{"compound": "Rb2Ag2ZrS4", "space_group": "C222", "method": "r2SCAN+rVV10", "average partial charge on rubidium by Bader partitioning [e]": 0.83, "average partial charge on silver by Bader partitioning [e]": 0.28, "average partial charge on zirconium by Bader partitioning [e]": 1.96, "average partial charge on sulfur by Bader partitioning [e]": -1.05}
{"compound": "Ta2NbMo", "space_group": "P4/mmm", "method": "DFT (r2SCAN)", "PDOS(E_F) of tantalum 5d orbitals per eV per atom of Ta": 0.82, "PDOS(E_F) of niobium 4d orbitals per eV per atom of Nb": 1.13, "PDOS(E_F) of molybdenum 4d orbitals per eV per atom of Mo": 0.96}